Computed values

Formula	Case	Method	Remark	Result
molybdenum–iridium interface formed by joining the bcc Mo(110) and fcc Ir(111) surfaces	most stable of 3 small trial structures, stack order bottom-up, domain matching of 14:15 surface cells, strains within 1.1%, 11° in-plane rotation between close-packed directions, random site exchange of ~50% of atoms between the two interfacial planes	r2SCAN	the mixing is imposed, and needn't be stable	shortest Mo-Ir distance (between the lower Mo and the upper Ir) 2.54 Å
single gas-phase pair of neutral Cu and Ba atoms	lowest state found, E(AB) − E(A) − E(B)	scalar-relativistic Hartree-Fock	not checked against measurements	interaction energy (2.2 Å apart) 2.354 eV; interaction energy (2.4 Å apart) 1.245 eV
bare Cu(111)	reaction EtSH → SEt* + H* (dissociative adsorption), 0.88 nm² cell	transition-state theory on rev-vdW-DF2//r²SCAN+rVV10	r2SCAN+rVV10 missed its lab check on barriers	log10 of the rate of crossing the barrier in s⁻¹ (from the gas at 1 Torr, per free site, 300 °C) 4.7; log10 of the rate of crossing the barrier in s⁻¹ (from the gas at 1 Torr, per free site, 400 °C) 4.3; log10 of the rate constant of crossing the barrier in s⁻¹ (from the adsorbed state, 100 °C) 8.4; log10 of the rate constant of crossing the barrier in s⁻¹ (from the adsorbed state, 200 °C) 9.4; log10 of the rate constant of crossing the barrier in s⁻¹ (from the adsorbed state, 300 °C) 10.0; log10 of the rate constant of crossing the barrier in s⁻¹ (from the adsorbed state, 400 °C) 10.4
gas-phase reaction SiCp(NMe2)3 → Si(NMe2)3 + Cp	-	a collision-limit estimate on CCSD(T)//PBE0-D3(BJ)	not checked against measurements	log10 of an upper bound on the high-pressure rate constant in s⁻¹ (200 °C) -14.1; log10 of an upper bound on the high-pressure rate constant in s⁻¹ (300 °C) -8.0; log10 of an upper bound on the high-pressure rate constant in s⁻¹ (400 °C) -3.7